Computed values

* trigonal CSi (space group P3m1, #156), ε_biax = +1.5% in the (0001) plane, all other strains zero: PET-OMat-S (machine-learned potential) elastic strain energy 8.231 meV/atom, average of the two in-plane principal stresses (tension taken as positive) 8.085 GPa
* gamma-BrCu, uniaxially strained by -1% along [111]: GGA-PBEsol elastic strain energy 0.433 meV/atom
* rhombohedral ordered LiTa0.5Nb0.5O3 (space group R-3, #148), shear strain of +1.5% between the [11-20] and [1-100] directions: GGA-PBE elastic strain energy 0.817 meV/atom, σ_shear 1.605 GPa
* orthorhombic N2OTi2 (space group Cmc2_1, #36), (100)-plane biaxial strain: -3%: SevenNet-0+D3(BJ) (machine-learned potential) elastic strain energy 6.236 meV/atom, average of the two in-plane principal stresses (tension taken as positive) -2.100 GPa
* orthorhombic GaInN3Sc (space group Imm2, #44), ε_biax = +2.4% in the (001) plane, all other strains zero: GGA-PBEsol elastic strain energy 14.90 meV/atom, average of the two in-plane principal stresses (tension taken as positive) 7.150 GPa
* orthorhombic ordered Hf0.5Ti0.5O2 (space group Pmn2_1, #31), uniaxially strained by +1.5% along [010]: GGA-PBEsol elastic strain energy 0.795 meV/atom, applied uniaxial stress (σ > 0 for tension) 0.990 GPa
* tetragonal GaIn2P3 (space group I-4m2, #119), ε_biax = -3% in the (110) plane, all other strains zero: PET-MAD-S 1.6 (machine-learned potential) elastic strain energy 21.93 meV/atom, average of the two in-plane principal stresses (tension taken as positive) -5.298 GPa
* GeSb2S4 (space group R3m), +1.5% uniaxial strain along [11-20]: DFT-LDA elastic strain energy 1.121 meV/atom, applied uniaxial stress (σ > 0 for tension) 1.134 GPa
* Pb3Se2Te (space group C2/m), +1% biaxial strain in the (001) plane: DFT-LDA elastic strain energy 1.591 meV/atom, average of the two in-plane principal stresses (tension taken as positive) 0.863 GPa
* orthorhombic Ag9AuIn2 (space group Cmmm, #65), shear strain of +2.25% between the [001] and [010] directions: PET-MAD-S 1.6 (machine-learned potential) elastic strain energy 1.061 meV/atom, σ_shear 0.826 GPa
* tetragonal AsLiMn (space group P4/nmm, #129), ε_biax = +1% in the (001) plane, all other strains zero: PET-OMat-S (machine-learned potential) elastic strain energy 1.702 meV/atom, average of the two in-plane principal stresses (tension taken as positive) 1.800 GPa
* tetragonal PbS5Sn4 (space group I4/mmm, #139), ε_biax = +1.6% in the (001) plane, all other strains zero: GGA-PBEsol elastic strain energy 5.902 meV/atom, average of the two in-plane principal stresses (tension taken as positive) 2.421 GPa
* rhombohedral ordered Cd0.5Hg0.5Se0.25Te0.75 (space group R3m, #160), (0001)-plane biaxial strain: +0.75%: PET-MAD-S 1.6+D3(BJ) (machine-learned potential) elastic strain energy 0.822 meV/atom, average of the two in-plane principal stresses (tension taken as positive) 0.522 GPa
* rhombohedral Mn2MoRu4Zr (space group R-3m, #166), (0001)-plane biaxial strain: +0.75%: PET-OMat-S (machine-learned potential) elastic strain energy 1.932 meV/atom, average of the two in-plane principal stresses (tension taken as positive) 2.724 GPa
* CdFe2O4 (space group I41/amd), -2% biaxial strain in the (001) plane: GGA-PBEsol (remark: doubtful) elastic strain energy 3.377 meV/atom
* trigonal ordered BaHf0.5Ti0.5Se3 (space group P-3m1, #164), uniaxially strained by +2% along [0001]: MACE-MPA-0 (machine-learned potential) elastic strain energy 2.569 meV/atom, applied uniaxial stress (σ > 0 for tension) 1.462 GPa
* trigonal Cd3MgO6Zn2 (space group P31m, #157), uniaxially strained by +0.5% along [11-20]: r2SCAN+D3(BJ)-ATM elastic strain energy 0.086 meV/atom, applied uniaxial stress (σ > 0 for tension) 0.392 GPa
* tetragonal NbO6Sr2Ti (space group P4/mmm, #123), (001)-plane biaxial strain: -0.5%: PET-OMat-S (machine-learned potential) elastic strain energy 0.714 meV/atom, average of the two in-plane principal stresses (tension taken as positive) -1.784 GPa
* trigonal Ge3Si4Sn5 (space group P3m1, #156), uniaxial strain ∥ [1-100]: -4.5%, transverse dimensions constant: GGA-PBEsol (remark: doubtful) elastic strain energy 18.43 meV/atom
* Fe3Co2Pd5 (space group C2/m), -0.8% biaxial strain in the (100) plane: EAM (force field) elastic strain energy 1.600 meV/atom, average of the two in-plane principal stresses (tension taken as positive) -2.427 GPa
* tetragonal CoFe2Pd (space group P4/mmm, #123), ε_biax = -3.6% in the (001) plane, all other strains zero: PET-OMat-S (machine-learned potential) elastic strain energy 33.00 meV/atom, average of the two in-plane principal stresses (tension taken as positive) -4.027 GPa
* cubic ordered Mg0.75Cd0.25O (space group Pm-3m, #221), ε_biax = -1.5% in the (111) plane, all other strains zero: MACE-MPA-0+D3(BJ) (machine-learned potential) elastic strain energy 5.786 meV/atom, average of the two in-plane principal stresses (tension taken as positive) -6.042 GPa
* D0a AlCu3, ε_biax = -3% in the (001) plane, all other strains zero: PET-OMat-S (machine-learned potential) elastic strain energy 23.25 meV/atom, average of the two in-plane principal stresses (tension taken as positive) -11.02 GPa
* In2ScAlN4 (space group Pm), +3% biaxial strain in the (100) plane, other dimensions held: PET-OMAD-S (machine-learned potential) elastic strain energy 25.35 meV/atom, average of the two in-plane principal stresses (tension taken as positive) 9.161 GPa